First-principles data

formula, symmetry, functional, result
C20H26N4O6, P-1, r2SCAN+rVV10, mean C Bader volume 8.5 Å3; mean H Bader volume 5.3 Å3; mean O Bader volume 17.5 Å3; mean N Bader volume 15.2 Å3
MgZn14Ga, "Amm2, orthorhombic", r2SCAN meta-GGA, mean Mg Bader volume 5.7 Å3; mean Zn Bader volume 15.2 Å3; mean Ga Bader volume 19.4 Å3
BaCu3Zn, "P2_1/m, monoclinic", r2SCAN meta-GGA, mean Ba Bader volume 30.6 Å3; mean Cu Bader volume 18.3 Å3; mean Zn Bader volume 22.0 Å3
CsAgBiBr5, "C2/c, monoclinic", r2SCAN+rVV10, mean Cs Bader volume 39.2 Å3; mean Ag Bader volume 25.3 Å3; mean Bi Bader volume 22.2 Å3; mean Br Bader volume 40.5 Å3
ScNi2Zn3, "P6/mmm, hexagonal", r2SCAN meta-GGA, mean Sc Bader volume 11.9 Å3; mean Ni Bader volume 14.7 Å3; mean Zn Bader volume 14.5 Å3
Cu2C2N3H2Br2, C2/c, r2SCAN meta-GGA, mean Cu Bader volume 13.8 Å3; mean C Bader volume 8.6 Å3; mean N Bader volume 12.4 Å3; mean H Bader volume 6.1 Å3; mean Br Bader volume 32.8 Å3
Ca2YAu2, "P4/mbm, tetragonal", r2SCAN meta-GGA, mean Ca Bader volume 14.9 Å3; mean Y Bader volume 27.2 Å3; mean Au Bader volume 37.6 Å3
BiOSe, "I4/mmm, tetragonal", r2SCAN meta-GGA, mean Bi Bader volume 19.9 Å3; mean O Bader volume 12.5 Å3; mean Se Bader volume 29.6 Å3
Ge4As2Te7, "R-3m, rhombohedral", r2SCAN+rVV10, mean Ge Bader volume 19.7 Å3; mean As Bader volume 21.1 Å3; mean Te Bader volume 32.9 Å3
C5H5N2NaO4, "P-1, triclinic", r2SCAN+rVV10, mean Na Bader volume 8.4 Å3; mean C Bader volume 9.3 Å3; mean O Bader volume 17.1 Å3; mean N Bader volume 14.1 Å3; mean H Bader volume 4.2 Å3
C10H18MgN12O6, "P-1, triclinic", r2SCAN+rVV10, mean Mg Bader volume 4.6 Å3; mean C Bader volume 8.6 Å3; mean O Bader volume 17.7 Å3; mean N Bader volume 13.7 Å3; mean H Bader volume 3.1 Å3
ScGeTe3, "P2_1/m, monoclinic", r2SCAN+rVV10, mean Sc Bader volume 11.8 Å3; mean Ge Bader volume 19.6 Å3; mean Te Bader volume 39.0 Å3
Fe4SnAs12, "Im-3, cubic", r2SCAN meta-GGA, mean Fe Bader volume 11.2 Å3; mean Sn Bader volume 20.4 Å3; mean As Bader volume 19.0 Å3
BeIBr, "Ima2, orthorhombic", r2SCAN+rVV10, mean Be Bader volume 2.3 Å3; mean I Bader volume 49.5 Å3; mean Br Bader volume 40.5 Å3
RbLiAc2S4, "Cmcm, orthorhombic", r2SCAN+rVV10, mean Rb Bader volume 29.8 Å3; mean Li Bader volume 3.6 Å3; mean Ac Bader volume 25.1 Å3; mean S Bader volume 37.7 Å3
LaNbPO, P4/nmm, r2SCAN meta-GGA, mean La Bader volume 19.6 Å3; mean Nb Bader volume 16.8 Å3; mean P Bader volume 26.2 Å3; mean O Bader volume 13.2 Å3
K2Cr3O10, "P2_1/c, monoclinic", r2SCAN meta-GGA, mean K Bader volume 19.9 Å3; mean Cr Bader volume 7.3 Å3; mean O Bader volume 17.7 Å3
V6SiC3, "P2_1/m, monoclinic", r2SCAN meta-GGA, mean V Bader volume 9.6 Å3; mean Si Bader volume 16.7 Å3; mean C Bader volume 11.2 Å3
Ir4Zn3Ga, I4/mmm, r2SCAN meta-GGA, mean Ir Bader volume 17.6 Å3; mean Zn Bader volume 9.5 Å3; mean Ga Bader volume 9.7 Å3
TlSrTiBr6, "Cc, monoclinic", r2SCAN+U+rVV10, mean Tl Bader volume 30.7 Å3; mean Sr Bader volume 21.1 Å3; mean Ti Bader volume 10.4 Å3; mean Br Bader volume 35.3 Å3
LaMg8Pd4, "I4/mmm, tetragonal", r2SCAN meta-GGA, mean La Bader volume 25.8 Å3; mean Mg Bader volume 9.3 Å3; mean Pd Bader volume 38.0 Å3
NbVF6, "P-1, triclinic", r2SCAN+U, mean Nb Bader volume 10.7 Å3; mean V Bader volume 10.0 Å3; mean F Bader volume 15.5 Å3
KMoP2O7, "P2_1/c, monoclinic", r2SCAN+U, mean K Bader volume 20.4 Å3; mean Mo Bader volume 12.8 Å3; mean P Bader volume 2.8 Å3; mean O Bader volume 16.0 Å3
MgAs2Se4, "R-3m, rhombohedral", r2SCAN+rVV10, mean Mg Bader volume 6.0 Å3; mean As Bader volume 17.5 Å3; mean Se Bader volume 29.2 Å3